Simulation summary

Formula; System; Theory; Remark; Result
O vacancy near the amorphous Al₂O₃/β-Ga₂O₃(2̄01) interface; 1.4 Å into the amorphous Al2O3 from interface 1, at a site bonded to 3 Al, Fermi level at the VBM of β-Ga2O3, against O2 molecules; hybrid DFT (HSE06); "one site in one model; a lower structure may be missing; not checked against measurements"; ΔEf, charge state +2 -0.78 eV
CdTe (cadmium telluride); Te-on-Cd antisite defect, charge 0, atom: Te with 3 Cd at 2.76 Å, 2.8 Å from the defect; PBEsol ΔSCF on r2SCAN geometries; such values missed their lab check, which had only other elements; EB(Te 3d) − EB(Te 3d, perfect crystal) -0.56 eV